Computed values

HSE06 predicts that SiSeO (P31) has an electron effective mass of 0.45 m_e. SOGGA11 gives Zn2Pb2SSe3 (#156) an electron effective mass of 0.33 m_e. r²SCAN gives Mg3Al2S5Se (R3) an electron effective mass of 0.32 m_e. HSE06 gives SiC (#156) (+2% isotropic strain within the (11-20) plane) an electron effective mass of 0.35 m_e. Experimentally, unstrained SiC (phase not stated) has an electron mass of 0.6 m_e. optB88-vdW predicts that C2HgN2 (#122) has an electron effective mass of 1.37 m_e. PBEsol predicts that ordered Ba0.5Sr0.5Cl2 (#123) (+0.8% isotropic strain within the (110) plane) (remark: doubtful) has an electron effective mass of 0.51 m_e. PBEsol predicts that CaAuF5 (#2) (remark: doubtful) has an electron effective mass of 3.70 m_e. r2SCAN+D3(BJ) gives C5H5NO3S (#14) (at 1.5 gigapascals) an electron effective mass of 1.90 m_e.